DFT results

Compound	Symmetry	Case	Method	Remark	Result
O_i in a melt-quenched a-InGaZnO₄ model, dT/dt = -270 K/ps during the quench	-	at a site where it rests at charge 0 as a peroxide ion, with O bonded to In at 2.18 Å, In at 2.21 Å, and O bonded to In at 2.11 Å	DD-PBE0	a learned potential made the glass; not checked against measurements, and a related check on crystals missed; a single hole may be bound too weakly; one site in one model	(0/−) thermodynamic transition level below the conduction band edge 0.65 eV; (−/2−) thermodynamic transition level below the conduction band edge 1.90 eV; (0/−) thermodynamic transition level above the valence band edge 2.96 eV; (−/2−) thermodynamic transition level above the valence band edge 1.71 eV
rutile O₂Sn	P4₂/mnm	Mg-for-Sn substitution (Mg(Sn)), defects of charge -2 at 1×10²⁰ cm⁻³, no scattering by free electrons or holes, mean over crystal directions	PBEsol (partly with r2SCAN force constants) + T-matrix and Boltzmann transport	the same calculation in r2SCAN missed its lab check on dopants that give free carriers; the defect's scattering is probably a little low	lattice thermal conductivity at 300 K with defect scattering from force-constant changes only 30.9 W m⁻¹ K⁻¹
gas-phase reaction HfCl3(Me-amd) → HfCl2(Me-amd) + Cl	-	Me-amd: N,N'-dimethylacetamidinato	CCSD(T)//PBE0-D3(BJ)	not checked against measurements	bond dissociation enthalpy at 298 K 501.2 kJ/mol
Ni	Fm-3m	Mg on Ni's site	RPBE	-	site-projected magnetic moment at the solute, μ_solute -0.1 Bohr magnetons; defect-induced change in total magnetic moment -1.9 Bohr magnetons
wurtzite AlN	P6₃mc	Cl at an interstitial site (Clᵢ), defects of charge +1 at 1×10²⁰ cm⁻³, no scattering by free electrons or holes, mean over crystal directions	HSE06 (partly with r2SCAN force constants) + T-matrix and Boltzmann transport	the same calculation in r2SCAN missed its lab check on dopants that give free carriers; the defect's scattering is probably a little low	phonon thermal conductivity k_ph at 300 K for a Casimir length of 20 nm 26.2 W m⁻¹ K⁻¹; phonon thermal conductivity k_ph at 300 K for a Casimir length of 100 nm 50.1 W m⁻¹ K⁻¹; phonon thermal conductivity k_ph at 300 K for a Casimir length of 1000 nm 79.1 W m⁻¹ K⁻¹
clean Ru(0001)	-	bis(cyclopentadienyl)ruthenium adsorbed on a full inhibitor layer of 3-hexyne (bound by hexyne → C6H9* + ½ H2; 3.2 per nm²), lateral cell area: 1.57 nm²	transition-state theory on r2SCAN+rVV10	not checked against measurements; with estimated vibrations	E_a(molecular desorption, 250 °C) in the Arrhenius rate law 0.56 eV; log10(A_des / s⁻¹) for molecular desorption at 250 °C 16.3; log10 of the molecular desorption rate constant in s⁻¹ at 150 °C 9.6; log10 of the molecular desorption rate constant in s⁻¹ at 250 °C 10.9; log10 of the molecular desorption rate constant in s⁻¹ at 350 °C 11.7
Zn-Si co-doped wurtzite GaN with 16.7% Zn and 16.7% Si on the cation sites	-	(0001) film, 0% biaxial strain, one Ga₃₂Zn₈Si₈N₄₈ SQS	r2SCAN+rVV10	-	mean basal-plane Born effective charge of N (⊥ c) -2.62 e; mean Z*_zz of N (z ∥ c) -2.74 e
NH₂O⁻(aq)	-	singlet; ligand, in any protonation state: hydroxylamine	ωB97M-V/SMD//B3LYP-D4 with no outer waters	-	E(HOMO) -7.230 eV; E_LUMO (possibly a diffuse state) 1.944 eV; continuum solvation energy -354.1 kJ/mol; dipole moment about the center of mass 4.54 D